First-principles data

1. cubic Ca2RuH6 (calcium ruthenium hydride) [Fm-3m]: evGW0@r2SCAN calculated bandgap energy 4.3 eV
2. lithium niobate-type MgTiO3, In replacing Mg, 1 out of 8: HSE06 calculated largest spacing between adjacent energy levels near the Fermi level 4.626 eV, calculated occupied-unoccupied gap 0.000 eV, net magnetic moment of the simulation cell (spin only) 1 μB, largest on-site spin moment 0.165 μB; vs observed: undoped MgTiO3 (geikielite, R-3): band gap = 3.7 eV
3. W4MoO12 [I4/mmm], neutral O interstitial, 34-atom cell: HSE06 (remark: doubtful) net magnetic moment of the simulation cell (spin only) 2.747 μB
4. trigonal Ta2NbB6 (tantalum niobium boride) [P-31m], Pb replacing Ta, 1 out of 6: BEEF-vdW substitution energy E_sub 7.9 eV
5. orthorhombic InGa5Al2N8 (indium gallium aluminum nitride) [C222], neutral Ga antisite on the Al site, 32-atom supercell: HISS calculated largest spacing between adjacent energy levels near the Fermi level 3.781 eV, calculated occupied-unoccupied gap 3.781 eV
6. tetragonal intermetallic VPd [P4/nmm]: LDA (remark: doubtful: it includes the strain energy of another functional's geometry) formation enthalpy -0.2 eV per atom
7. BaNi2Al9 [P6/mmm], Zn substituting for Ni, 1 in 4: r2SCAN unit cell dimension a 7.998 angstrom, c-axis length 3.955 angstrom, ⟨d⟩ from the doped site to its 9 NNs 2.556 angstrom, volume change per atom 2.307 %
8. tetragonal intermetallic Zn3Al [P4/mmm], Ni replacing Zn (next to 4 Al and 8 Zn), 1 out of 24: LDA density of states N(E) averaged over approximately EF ± 0.4 eV 0.281 states/eV per atom
9. rhombohedral intermetallic Mg4RhAu2Ag (11-20) [R-3m], 6.8 Å slab: HSE06 (remark: doubtful: it includes the strain energy of another functional's geometry) specific surface energy 1.0 J/m²
10. PtCu3 [I4/mmm], (100) surface, 7.4 Å film: PBEsol density of states N(E) averaged over approximately EF ± 0.2 eV 0.364 states/eV per atom
11. intermetallic TaAl6, (101)-cut slab, ≈8-Å-thick layer, film plane {771} in the underlying cubic frame, outermost Al exchanged for Cu: HSE06 electron work function 4.2 eV
12. hexagonal intermetallic YPdSn [P-62m], Zr replacing Y, dopant: Zr, 11.1%: HSE06 density of states N(E) averaged over approximately EF ± 0.4 eV 0.286 states/eV per atom